First-principles data

Compound & Space group & System & Functional & Remark & Arrhenius activation energy at 300 °C of the net-transport (not tracer) diffusivity of Al (along c) [eV] & Log10 of the net-transport (not tracer) diffusivity of Al in cm²/s at 100 °C (along c) & Log10 of the net-transport (not tracer) diffusivity of Al in cm²/s at 300 °C (along c) & Log10 of the net-transport (not tracer) diffusivity of Al in cm²/s at 400 °C (along c) \\
\hline
Al$_{3}$Hf & I4/mmm & 0.2 at.% excess Al, D022 structure & RPBE + transition-state theory with r2SCAN vibrations & the same calculation in r2SCAN missed its lab check on diffusion in compounds; a lower path may exist & 1.76 & -26.1 & -17.8 & -15.5 \\